First-principles data

LiMnCl6 (space group No. 12) by r2SCAN+rVV10 (remark: doubtful) => harmonic average of the effective mass of holes over crystal directions 2.035 m₀
Na2Mg2PBi (space group P4mm) by PBEsol => elastic stiffness c33 58.15 GPa, elastic stiffness c44 13.81 GPa, Poisson's ratio (Voigt–Reuss–Hill average) 0.261, longitudinal sound velocity vl (polycrystalline) 3.851 km/s, vt (polycrystal) 2.191 km/s, Debye characteristic temperature from elastic data 248.9 K
Ni2PtAg3Bi6 (space group No. 148), -0.5% (0001) biaxial strain by WC => D(E) averaged from about 0.4 eV below to about 0.4 eV above EF 0.403 states/eV per atom
Li4Cl3Br (space group No. 221) by r2SCAN => calculated VBM–CBM gap 6.8 eV
OsSi4As4 (space group No. 1), lattice fixed to that of OsSi4P4 by PBEsol (remark: without LO-TO splitting) => highest optical phonon frequency at Γ 518 cm-1
CsRb2KH4 (space group No. 65) by HSE06 => lowest ω_opt(Γ) (< 0 if imaginary) 42.80 cm-1
Cs2NiO2 (space group No. 139) by BEEF-vdW => calculated VBM–CBM gap 1.3 eV
In3P2As (space group No. 164) by MS-B86bl (remark: doubtful: it includes the strain energy of another functional's geometry) => ΔHf 0.0 eV atom⁻¹
W4Si3Ge5 (space group No. 44), pressurized to 10 GPa by PBEsol => volume 14 Å³/atom
Zn4TeSe3 (space group No. 8) by PBEsol => ρ 4.640 g cm⁻³, average distance from each atom to its closest neighbor 2.432 angstrom, lattice parameter a 14.45 angstrom, unit-cell edge length b 4.064 angstrom, c 10.29 angstrom, β (conventional cell) 132.2 °
HgCu (space group No. 166) by rSCAN => D(E) averaged from about 0.4 eV below to about 0.4 eV above EF 0.250 states/eV per atom
CaYSeS (space group No. 160) by PBEsol => bulk modulus K 74 GPa
Ni2Ge3O8 (space group C2/m) by PET-OMat-S (machine-learned potential) => bulk modulus K 147 GPa
CaMn2As2 (space group No. 164), +3% (0001) biaxial strain by TM (remark: not the ground state) => D(E) averaged from about 0.2 eV below to about 0.2 eV above EF 0.720 states/eV per atom, spin polarization near the Fermi level -28.17 %, maximum local spin moment 2.857 μB
Ti3MoIr2 (space group No. 65) by LDA (remark: doubtful: it includes the strain energy of another functional's geometry) => ΔHf -0.7 eV atom⁻¹
MnBeZn2O4 (space group I-42m) by HSE06 => lowest ω_opt(Γ) (< 0 if imaginary) 155.7 cm-1